Calculations on TaNi [P4/nmm] (+1.5% biaxial strain in the (001) plane) with vdW-DF yield a lowest Γ-point phonon frequency excluding acoustic modes (imaginary reported as negative) of 132.4 cm-1.